With transition-state theory on r²SCAN+rVV10, we obtain for the reaction Al-O + CH3OH → Al-OCH3 + H-O of one molecule with one Al-O bond in Al2O3 (amorphous) (single representative site, r(Al–O) = 1.81 Å, 4 O on the attacked Al, 4 Al on the leaving O, angles to the bond 105°/106°/109°) (remark: not checked against measurements; a learned potential made the glass; other bonds change too; may be several orders of magnitude too high; the search is unsure in glasses with a metal; includes a lasting rearrangement of the glass; a higher saddle may lie on the way; no tunnelling or back reaction) a log10(r/s⁻¹) for the per-bond rate r at 25 °C and an equilibrium gas pressure of 1 bar of -84.3. With transition-state theory on r²SCAN+rVV10, we obtain for the reaction Si-H + HF → Si-F + H2 of one molecule with one Si-H bond in amorphous hydrogenated silicon with 10 at.% hydrogen content (simulated as H12Si108) (at one representative 1.5 Å bond, attacked Si with bond lengths Si–H 1.50 Å and Si–Si 2.30, 2.30 and 2.36 Å, leaving H bonded to 1 Si) (remark: not checked against measurements; a learned potential made the glass; some cells of the glass have a lower form; may be several orders of magnitude too high; no tunnelling or back reaction) a log10(r/s⁻¹) for the per-bond rate r at 25 °C and an equilibrium gas pressure of 1 bar of -14.2. Calculations on the reaction Si-O + H2O → Si-OH + H-O of one molecule with one Si-O bond in amorphous Al2SiO5 (at one 1.66 Å bond picked as typical, with the attacked Si bonded to 4 O, and the leaving O to 1 Si and 2 Al at angles of 106° and 116° to the bond) with transition-state theory on r²SCAN+rVV10 (remark: not checked against measurements; a learned potential made the glass; other bonds change too; the search is unsure in glasses with a metal; the highest of 2 saddles; rough, as the saddle's unstable mode wasn't resolved; the attacked bond doesn't fully break; a higher saddle may lie on the way; no tunnelling or back reaction) yield a log10(r/s⁻¹) for the per-bond rate r at 400 °C and an equilibrium gas pressure of 1 bar of -4.6 and a log10(r/s⁻¹) for the per-bond rate r at 900 °C and an equilibrium gas pressure of 1 bar of -0.5.